Computed values

Task: estimate the r2SCAN+rVV10 result for monoclinic La4MgTe7 (space group Cm).
Answer: number of electrons in occupied 5d states per La atom 1.8, number of electrons in occupied 4f states per La atom 0.2, occupied La 4f band center relative to the valence band maximum -1.35 eV, number of electrons in occupied 5s states per Te atom 1.7, occupied Te 5s band center relative to the valence band maximum -10.38 eV and number of electrons in occupied 5p states per Te atom 4.6